Simulation summary

bare C54-phase TiSi2(001), reaction Ru(EtCp)(dmpd) → Ru(EtCp)* + dmpd* (Ru(EtCp)(dmpd) = (2,4-dimethylpentadienyl)(ethylcyclopentadienyl)ruthenium), supercell area 1.57 nm², p_gas = 10 Pa by transition-state theory on optB88-vdW//r2SCAN+rVV10 (remark: r2SCAN+rVV10 missed its lab check on sticking probabilities; a higher saddle may lie on the way; its electronic state is in doubt; the adsorbed molecule has a nearly broken bond; the saddle may be that of another motion; the slab has a lower form) -> Arrhenius activation energy for reaction from the adsorbed state (250 °C) 0.53 eV, log10 of the surface reaction rate constant relative to the adsorbed state, k in s⁻¹, T = 250 °C 9.5
amorphous HfO2 surface with 6.7 F atoms per nm², reaction F* + HfCl4 → Cl* + HfFCl3, supercell area 1.19 nm², p_gas = 10 Pa by transition-state theory on r2SCAN+rVV10 (remark: this method missed its lab check on sticking probabilities; includes a rearrangement of the surface; one patch of a glass that a learned potential made; the saddle may be that of another motion; the slab has a lower form) -> Arrhenius activation energy for reaction from the adsorbed state (250 °C) 0.82 eV, log10 of the prefactor of the reaction from the adsorbed state in s⁻¹ at 250 °C 12.8, log10 of the surface reaction rate constant relative to the adsorbed state, k in s⁻¹, T = 250 °C 4.9, log10(r_fwd / s⁻¹) per site at 250 °C, reverse reaction neglected 4.0